We ran AM05 on CuAg3Zn2Si2S8 [C2, no. 5] and found that its mean electron mass is 0.20 m_e.
We ran DFT-r2SCAN on NaCaClBr2 [Cmcm, no. 63] (remark: doubtful) and found that its mean electron mass is 0.37 m_e.
When Mg2CdHgSe4 [Cm] is calculated with DFT-PBEsol, the mean electron mass is 0.11 m_e.
When InAl2Ga3Te3Se3 [Cm, no. 8] is calculated with r2SCAN+D3(BJ), the mean electron mass is 0.26 m_e.
When a sheet of PbCdBr2I2 [C2/m] (1 layer) is calculated with rVV10, the mean electron mass is 0.71 m_e.
When a two-dimensional crystal of Sb2S3 [P2_1/m, no. 11] (layer count 1) is calculated with r2SCAN+D3(BJ), the mean electron mass is 0.17 m_e.
When a two-dimensional crystal of Y2CI2 [P-3m1, no. 164] (number of layers: 2) is calculated with HSE12s+SOC, the mean electron mass is 0.35 m_e.
When Ca4Sn2S3O5 [Pm] is calculated with DFT-PBEsol, the mean electron mass is 0.31 m_e.
We ran rev-vdW-DF2 on tungstenite (WS2) [P6_3/mmc, no. 194] and found that its mean electron mass is 0.52 m_e.
We ran DFT (LDA) on a two-dimensional crystal of In6TeS2Se3 [Cm, no. 8] (number of layers: 2) and found that its mean electron mass is 0.16 m_e.
We ran HSE06+D3(BJ) on InGa2Te3 [Cm, no. 8] and found that its mean electron mass is 0.20 m_e.
We ran HISS on Ba2OHI [C2/m, no. 12] and found that its mean electron mass is 1.20 m_e.